First-principles data

Cs4Nb2O7 [P-3m1] / r2SCAN+rVV10 / mass density 4.52 g/cm³ / formation energy with respect to competing phases 71 meV per atom / atomization energy per atom 5.30 eV atom⁻¹
Ti3TaC4 [I4/mmm, tetragonal] / r2SCAN / mass density 7.44 g/cm³ / formation energy with respect to competing phases -2 meV per atom / atomization energy per atom 7.53 eV atom⁻¹ / D(E_F) 0.23 per eV per atom
AuInBr4 [C2/c] / PBE / mass density 4.68 g/cm³ / formation energy with respect to competing phases 15 meV per atom / atomization energy per atom 2.40 eV atom⁻¹
Mn2FeOF5 [Pca21] / r2SCAN+U / mass density 4.23 g/cm³
LaCo5P3 [Cmcm, orthorhombic] / r2SCAN / mass density 7.42 g/cm³ / formation energy with respect to competing phases -5 meV per atom / atomization energy per atom 4.91 eV atom⁻¹ / D(E_F) 0.43 per eV per atom; vs expt.: density = 7.22 g/cm³ (X-ray density, X-ray diffraction)
alpha-Li3N / r2SCAN / mass density 1.33 g/cm³ / formation energy with respect to competing phases -252 meV per atom / atomization energy per atom 2.83 eV atom⁻¹; vs expt.: density = 1.27 g/cm³ (hexagonal, 298 K)
RbAlTiO4 [I-4] / r2SCAN / mass density 2.88 g/cm³ / atomization energy per atom 5.96 eV atom⁻¹
PrPdPtB [P3212, trigonal] / PBE / mass density 10.68 g/cm³ / formation energy with respect to competing phases 10 meV per atom / D(E_F) 0.31 per eV per atom
KCo4Se4 [Cmmm, orthorhombic] / r2SCAN / mass density 4.75 g/cm³ / atomization energy per atom 3.77 eV atom⁻¹ / D(E_F) 0.44 per eV per atom
TlCuS [Pnma, orthorhombic] / r2SCAN+rVV10 / mass density 7.36 g/cm³ / formation energy with respect to competing phases 43 meV per atom / atomization energy per atom 3.50 eV atom⁻¹
Zn2P2Se6 [R-3] / vdW-DF-cx / mass density 4.95 g/cm³
Ag2BaPbSe4 [I222, orthorhombic] / r2SCAN / mass density 6.23 g/cm³ / formation energy with respect to competing phases 63 meV per atom / atomization energy per atom 3.36 eV atom⁻¹ / D(E_F) 0.077 per eV per atom